First-principles data

fluorinated monoclinic HfO2(-111) with a surface F density of 18.3 × 10¹⁴ cm⁻², surface Hf atom (bonded to 3 O and 5 F, and to N of the adsorbate; 1.6 Å below the adsorbate-free surface's top heavy atom) beside intact adsorbed Hf(NMe2)4, adsorbate coverage of 0.76 per nm²; HSE06 ΔSCF on r²SCAN+rVV10 geometries (remark: its lab check passed, but had no case like this; the surface is metastable, as it has a lower form; a bond of the surface opens; less sure for a transition metal in a compound); hafnium 4f7/2 core-electron binding energy shift (ΔCEBE) from the same level in the substrate 1.39 eV